Simulation summary

dry ice (carbon dioxide), As interstitial
functional: r²SCAN+rVV10, against HSE06's band edges
defect donor level below the conduction band edge: 5.56 eV
acceptor CTL w.r.t. VBM: 6.11 eV
ionisation energy of the defect's deepest level with respect to the closer band edge: 3.18 eV

GdNiSi2 (Cmcm)
functional: r2SCAN
formation energy from the elements: -0.8 eV per atom